DFT results

[DFT-r2SCAN] Mg6In2N(111) slab (P4/mmm, #123): work function = 3.7 eV
[DFT-r2SCAN] Y2Sc4SiS5(010) slab (Cmmm, #65): work function = 2.9 eV
[DFT-r2SCAN] Sc2Mo2C3(31-1) slab (C2/m, #12): work function = 3.8 eV
[DFT-PBEsol] TiWN2 (P63/mmc), (10-13) surface: work function = 3.5 eV
[DFT-r2SCAN] Cr2C(111) slab (Pbcn, #60): work function = 3.8 eV
[r²SCAN+rVV10] Rb4O(213) slab (I4/mmm, #139): work function = 1.9 eV
[DFT-r2SCAN] MnNi4Al2Si(01-15) slab (R-3m, #166): work function = 4.4 eV
[DFT-PBEsol] TiTa4N6(10-12) slab (P6_322, #182): work function = 3.6 eV
[DFT-r2SCAN] ScHf2N3 (P-3m1), (10-13) surface: work function = 2.7 eV
[DFT-r2SCAN] Be5Si3 (Cmcm), (061) surface: work function = 4.6 eV
[DFT-r2SCAN] fluorite-type PtGa2(110) slab: work function = 4.7 eV
[r²SCAN+rVV10] HoMg2S3 (P-3m1), (10-12) surface: work function = 2.4 eV